At the TASK level, V_O with 2 added H near the a-SiO2/a-InGaZnO4 interface (depth in a-InGaZnO4 = 2.2 Å, relative to interface 2) (remark: one site in one model; shallow levels aren't counted; the passivant doesn't stay bonded at the defect; a nearby site is lower; a lower state of another sort isn't counted; includes a wider rearrangement of the stack) shows a stable charge state at the a-InGaZnO4 VBM of 4 e and a stable charge state at the CBM of amorphous InGaZnO4 of 2 e. At the HSE06 level, V_O with added N near the a-Al2O3/a-InGaZnO4 interface (depth in a-InGaZnO4 = 2.5 Å, relative to interface 2) (remark: one site in one model; shallow levels aren't counted; the defect moves or rebonds away from this site; includes a wider rearrangement of the stack; a more oxidized form may be more stable) shows a stable charge state at the a-InGaZnO4 VBM of 5 e. According to HSE06, Mg_Ga-H complex near the a-HfO2/a-InGaZnO4 interface (depth in a-InGaZnO4 = 3.1 Å, relative to interface 1) (remark: one site in one model; shallow levels aren't counted; its depth differs with its charge) has a stable charge state at the a-InGaZnO4 VBM of 2 e and a stable charge state at the CBM of amorphous InGaZnO4 of 0.00 e.